DFT results

LDA on r²SCAN+rVV10 geometries run on free-standing (001) slab of monoclinic (P21/c) HfO₂ with 6 cation layers, 2×1 cell with bare faces: 1 Zr substituted for Hf, 53 Å² cell, dopant layer = outermost cation layer (remark: not checked against measurements) finished: solution energy (taking up monoclinic ZrO2 and giving off monoclinic HfO2) = -0.165 eV per Zr, ΔE_vac(doped) − ΔE_vac(undoped) with ΔE_vac taken as dopant-side face minus far face = -0.07 eV